Computed values

Within HSE06, the (0001) surface of SnSb3 in R-3m (11.0 Å film) is found to have an E_vac − EF of 4.61 eV.
Within HSE12, the (10-11) surface of AlB2-type YB2 (t_film = 20.5 Å) is found to have an E_vac − EF of 3.22 eV.
The (11-20) surface of ZnAuLa2Si2 in P-6m2, No. 187 (t_film = 4.3 Å) was studied in PBEsol, where its E_vac − EF equals 3.48 eV.
Within r2SCAN, the (110) surface of MoW4Ta3 in P4/mmm, No. 123 (t_film = 11.3 Å) is found to have an E_vac − EF of 4.77 eV.
The (100) surface of Hf3Si in I4/mmm, No. 139 (t_film = 8.2 Å) was studied in LDA, where its E_vac − EF equals 3.58 eV.
The (100) surface of Zr3Nb2N5 in C2/m (13.8 Å film) was studied in r2SCAN, where its E_vac − EF equals 4.55 eV.
The (100) surface of Al5Ni2Nb in I4/mmm, No. 139 (t_film = 7.9 Å) was studied in r2SCAN, where its E_vac − EF equals 4.43 eV.
The (11-20) surface of Ge3C in R-3m, No. 166 (t_film = 9.1 Å) was studied in LDA, where its E_vac − EF equals 4.46 eV.
The (100) surface of NiRhCaSi2 in I-4m2, No. 119 (t_film = 7.9 Å) was studied in r2SCAN+rVV10, where its E_vac − EF equals 4.14 eV.
The (100) surface of NiHfSi2 in P4/nmm, No. 129 (t_film = 7.3 Å) was studied in PBEsol, where its E_vac − EF equals 4.33 eV.
Within PBEsol, the (010) surface of Sr5Ca in Pmmn (12.5 Å film) is found to have an E_vac − EF of 2.55 eV.
The (11-20) surface of ZnCr2C in R-3m, No. 166 (t_film = 7.0 Å) was studied in r2SCAN, where its E_vac − EF equals 4.14 eV.
The (10-10) surface of MnTaGe in P-62m, No. 189 (t_film = 11.1 Å) was studied in HSE06 (remark: doubtful), where its E_vac − EF equals 4.24 eV.
The (11-20) surface of SnInSc4C2 in P-6m2, No. 187 (t_film = 6.6 Å) was studied in HSE06, where its E_vac − EF equals 2.77 eV.
Within LDA, the (010) surface of InTi5 in Amm2, No. 38 (t_film = 5.9 Å) (remark: doubtful: the cells may differ in a second way, such as a distortion that only some of them made, so their differences needn't come from the stated change) is found to have an E_vac − EF of 3.92 eV.
A two-dimensional (2D) nanosheet of Nb2PtS6 was studied in HSE06 (remark: doubtful), where its E_vac − EF equals 5.84 eV.
Within HSE06, the (11-20) surface of SrZn2In in R3m (8.8 Å film) is found to have an E_vac − EF of 3.50 eV.
Within SCAN+rVV10, the (001) surface of In2Ag3Ca2 in C2/m, No. 12 (t_film = 19.6 Å) is found to have an E_vac − EF of 4.01 eV.
Within r2SCAN+rVV10, the (110) surface of Ni3Te2Se4 in C2/m, No. 12 (t_film = 10.8 Å) is found to have an E_vac − EF of 5.34 eV.
Within HSE06, a (101) slab of PdTi2 (roughly 12 Å in thickness, outermost Ti sites occupied by Bi) is found to have an E_vac − EF of 4.44 eV.
The (100) surface of PtRh2V in Ama2, No. 40 (t_film = 6.5 Å) was studied in HISS, where its E_vac − EF equals 5.07 eV.
Within vdW-DF2, the (10-10) surface of Sc3Pt3CuGe2 in P-62m (22.7 Å film) is found to have an E_vac − EF of 4.17 eV.
The (100) surface of Ca4Sb2N in I4/mmm, No. 139 (t_film = 9.5 Å) was studied in PBEsol, where its E_vac − EF equals 3.95 eV.
A (10-10) slab of La2Mg6Ge3 (about 7 Å thick, orientation given in the ordered crystal's axes, with tin in place of the outermost germanium) was studied in r2SCAN, where its E_vac − EF equals 3.80 eV.
A Sb atom occupying a Se lattice site (site 1 of 2) in a sheet of Zr3S2Se4 (1 in every 12 substituted) was studied in PBEsol (remark: doubtful), where its E_vac − EF equals 5.46 eV.
Within PBEsol, the (001) surface of ScTiIr in Pnma (7.7 Å film) is found to have an E_vac − EF of 3.31 eV.
Within PBEsol, the (10-10) surface of OsHfAs in P-62m, No. 189 (t_film = 11.3 Å) is found to have an E_vac − EF of 3.92 eV.
Within rMS-RPBEl, a (001) slab of ScYSb2 (around 8 Å thick, {110} surface in the parent cubic setting) is found to have an E_vac − EF of 3.80 eV.
A (001) slab of Au2Ni4Si7 (thickness ≈ 8 Å) was studied in PBEsol, where its E_vac − EF equals 5.05 eV.
Within vdW-DF2, a (110) slab of Zr2ScMg (roughly 9 Å in thickness, outermost Mg sites occupied by Li) is found to have an E_vac − EF of 2.84 eV.
Within vdW-DF-C09, the (110) surface of Zr2AgIn in P4/mmm (8.8 Å film) is found to have an E_vac − EF of 3.62 eV.
The (010) surface of Ag2Al in Cm (7.3 Å film) was studied in LDA, where its E_vac − EF equals 4.40 eV.